Relaxed structures from a DFT study of the aqueous equilibrium [Cd(C2H8N2)(H2O)4]²⁺ + C2H8N2 ⇌ [Cd(C2H8N2)2(H2O)2]²⁺ + 2 H2O; ligand, in any protonation state: ethylenediamine

They can include metastable forms and fragments. Learned potentials proposed many of the starting structures.

A dissolved species (4 C, 1 Cd, 20 H, 4 N and 2 O atoms, charge +2, singlet), relaxed in B3LYP-D4 in a continuum of water:
31
pbc="F F F"
Cd 0.261 -0.141 -0.066
N -1.009 -1.036 1.711
C -1.399 -2.407 1.327
C -1.83 -2.461 -0.136
N -0.735 -2.027 -1.025
H -0.492 -1.039 2.592
H -1.838 -0.458 1.862
H -0.528 -3.063 1.479
H -2.218 -2.79 1.958
H -2.684 -1.783 -0.296
H -2.167 -3.483 -0.376
H -1.085 -1.839 -1.966
H -0.034 -2.766 -1.117
N -0.976 1.722 -0.851
C -0.469 2.916 -0.149
C 1.054 2.881 -0.044
N 1.501 1.686 0.697
H -0.841 1.815 -1.861
H -1.98 1.61 -0.701
H -0.773 3.848 -0.654
H -0.907 2.926 0.861
H 1.494 2.837 -1.053
H 1.405 3.81 0.433
H 2.503 1.531 0.569
H 1.352 1.811 1.701
O 1.724 -0.064 -2.091
O 2.124 -1.624 0.705
H 1.939 0.858 -2.305
H 1.263 -0.396 -2.878
H 2.463 -1.345 1.571
H 2.881 -1.531 0.105

A dissolved species (4 C, 1 Cd, 18 H, 4 N and 1 O atoms, charge +2, singlet), relaxed in B3LYP-D4 in a continuum of water:
28
pbc="F F F"
Cd 0.159 -0.167 0.165
N 0.147 1.983 1.001
C -1.021 2.081 1.902
C -2.237 1.378 1.304
N -1.959 -0.055 1.063
H 1.008 2.217 1.499
H 0.064 2.654 0.233
H -1.28 3.132 2.11
H -0.751 1.608 2.858
H -3.099 1.512 1.977
H -2.493 1.838 0.336
H -2.669 -0.461 0.451
H -1.995 -0.58 1.941
N 1.605 -1.755 -0.627
C 1.828 -1.529 -2.071
C 0.518 -1.181 -2.773
N -0.085 0.026 -2.179
H 2.488 -1.735 -0.113
H 1.199 -2.681 -0.467
H 2.274 -2.416 -2.549
H 2.539 -0.695 -2.176
H -0.196 -2.011 -2.655
H 0.711 -1.056 -3.851
H -1.064 0.122 -2.454
H 0.395 0.868 -2.506
O 0.976 -0.823 2.449
H 1.061 -1.787 2.531
H 1.873 -0.487 2.602

A dissolved species (4 C, 1 Cd, 16 H and 4 N atoms, charge +2, singlet), relaxed in B3LYP-D4 in a continuum of water:
25
pbc="F F F"
Cd -0.002 0.014 0.013
N -0.907 -0.109 2.104
C -1.417 -1.489 2.274
C -0.43 -2.504 1.704
N -0.185 -2.25 0.267
H -1.654 0.575 2.244
H -0.189 0.097 2.804
H -2.376 -1.561 1.739
H -1.602 -1.717 3.335
H -0.82 -3.521 1.869
H 0.534 -2.422 2.23
H -0.964 -2.598 -0.298
H 0.65 -2.745 -0.053
N -0.793 1.235 -1.748
C 0.386 1.75 -2.48
C 1.46 2.233 -1.509
N 1.885 1.137 -0.61
H -1.392 0.682 -2.364
H -1.367 2.009 -1.402
H 0.784 0.929 -3.097
H 0.108 2.575 -3.154
H 2.312 2.634 -2.08
H 1.058 3.045 -0.883
H 2.401 1.503 0.193
H 2.521 0.499 -1.097

A dissolved species (4 C, 1 Cd, 20 H, 4 N and 2 O atoms, charge +2, singlet), relaxed in B3LYP-D4 in a continuum of water:
31
pbc="F F F"
Cd -0.452 0.323 0.108
N 1.281 -0.908 -0.805
C 2.501 -1.261 -0.048
C 2.253 -2.166 1.15
N 1.72 -1.459 2.347
H 1.558 -0.371 -1.631
H 0.854 -1.763 -1.173
H 3.206 -1.792 -0.708
H 2.995 -0.332 0.275
H 3.206 -2.63 1.437
H 1.547 -2.971 0.898
H 0.673 -1.091 2.244
H 2.312 -0.656 2.591
N -2.314 -0.389 -1.177
C -3.04 0.824 -1.596
C -2.066 1.917 -2.027
N -1.15 2.268 -0.922
H -1.987 -0.912 -1.993
H -2.923 -1.018 -0.651
H -3.634 1.177 -0.738
H -3.739 0.618 -2.423
H -2.634 2.795 -2.374
H -1.455 1.557 -2.87
H -1.626 2.86 -0.236
H -0.354 2.808 -1.266
O -0.683 -0.509 2.118
O 1.254 1.759 1.273
H 1.732 -2.087 3.158
H -1.349 -1.211 2.097
H 1.414 2.595 0.807
H 0.901 2.024 2.137

A dissolved species with 12 outer waters (4 C, 1 Cd, 44 H, 4 N and 14 O atoms, charge +2, singlet), relaxed in B3LYP-D4 in a continuum of water:
67
pbc="F F F"
Cd -1.588 0.244 0.286
N -3.019 -0.853 1.848
C -3.309 -2.184 1.286
C -3.644 -2.08 -0.201
N -2.514 -1.513 -0.958
H -2.576 -0.934 2.765
H -3.885 -0.326 1.986
H -2.414 -2.811 1.419
H -4.143 -2.68 1.809
H -4.516 -1.42 -0.334
H -3.925 -3.078 -0.576
H -2.824 -1.177 -1.871
H -1.808 -2.235 -1.141
N -2.822 2.148 -0.442
C -2.53 3.265 0.473
C -1.049 3.293 0.846
N -0.651 2.037 1.502
H -2.497 2.372 -1.387
H -3.827 1.977 -0.499
H -2.806 4.238 0.033
H -3.135 3.13 1.384
H -0.44 3.41 -0.064
H -0.857 4.17 1.487
H 0.365 1.949 1.555
H -0.994 2.012 2.465
O -0.032 0.688 -1.539
O 0.178 -1.099 1.269
H -0.393 1.422 -2.098
H 0.11 -0.083 -2.141
H 0.91 -0.49 1.558
H 0.632 -1.764 0.695
O 1.654 -2.985 -0.052
H 2.102 -3.306 0.762
H 2.295 -2.436 -0.568
O 4.093 -1.353 2.736
H 3.597 -2.203 2.662
H 4.821 -1.432 2.102
O 2.494 1.189 -0.663
H 2.801 2.06 -0.997
H 1.559 1.097 -0.976
O 3.034 -1.329 -1.754
H 2.259 -1.377 -2.354
H 2.982 -0.422 -1.377
O 3.225 3.719 -1.621
H 3.806 3.697 -2.398
H 3.705 4.253 -0.968
O -0.413 -3.622 -1.652
H -0.387 -4.516 -2.024
H 0.345 -3.566 -1.019
O 0.066 -2.814 3.404
H 0.087 -2.309 4.231
H 0.003 -2.134 2.687
O 2.526 -3.61 2.499
H 1.659 -3.408 2.936
H 2.811 -4.47 2.844
O 0.545 -1.501 -3.081
H 0.342 -1.516 -4.028
H 0.141 -2.318 -2.696
O 2.212 0.537 1.975
H 2.426 0.834 1.058
H 2.929 -0.091 2.228
O -1.035 2.816 -2.894
H -0.401 3.552 -2.699
H -1.07 2.753 -3.86
O 0.735 4.804 -2.294
H 0.441 5.335 -1.538
H 1.612 4.444 -2.027

A dissolved species with 12 outer waters (4 C, 1 Cd, 42 H, 4 N and 13 O atoms, charge +2, singlet), relaxed in B3LYP-D4 in a continuum of water:
64
pbc="F F F"
Cd -0.218 0.671 -0.653
N -0.662 2.852 -0.028
C -1.923 2.826 0.742
C -2.94 1.882 0.104
N -2.422 0.501 0.02
H 0.096 3.248 0.529
H -0.757 3.445 -0.855
H -2.366 3.832 0.82
H -1.689 2.485 1.761
H -3.879 1.925 0.679
H -3.163 2.219 -0.921
H -2.96 -0.04 -0.66
H -2.497 0.029 0.923
N 1.579 -0.509 -1.389
C 1.729 -0.319 -2.843
C 0.373 -0.372 -3.547
N -0.537 0.654 -3.014
H 2.42 -0.203 -0.891
H 1.426 -1.5 -1.176
H 2.392 -1.084 -3.279
H 2.195 0.664 -3.015
H -0.089 -1.356 -3.375
H 0.528 -0.264 -4.634
H -1.513 0.42 -3.211
H -0.343 1.568 -3.427
O 0.439 0.248 1.658
H 0.726 -0.701 1.695
H 1.216 0.806 1.902
O 2.534 1.907 2.216
H 2.911 1.974 3.106
H 2.41 2.837 1.893
O 3.811 0.946 -0.015
H 4.778 0.948 0.041
H 3.488 1.228 0.874
O -1.624 -2.497 2.835
H -0.715 -2.539 2.453
H -1.718 -1.556 3.112
O -1.708 0.237 3.35
H -0.902 0.354 2.787
H -1.434 0.494 4.243
O 2.662 3.038 -1.421
H 3.086 2.247 -1.009
H 1.853 2.701 -1.834
O -2.064 -2.904 -1.568
H -2.546 -2.895 -0.695
H -2.375 -3.704 -2.019
O 2.361 4.319 0.995
H 1.607 4.927 1.036
H 2.379 3.969 0.07
O 0.881 -2.415 1.665
H 0.812 -2.787 0.752
H 1.675 -2.825 2.079
O -3.265 -0.692 -2.753
H -4.066 -0.991 -3.208
H -2.851 -1.514 -2.399
O -3.356 -2.83 0.787
H -3.953 -2.067 0.811
H -2.726 -2.692 1.547
O 0.569 -3.313 -0.904
H 0.773 -4.248 -1.053
H -0.381 -3.202 -1.162
O 3.107 -3.572 2.837
H 2.953 -3.834 3.759
H 3.871 -2.975 2.878
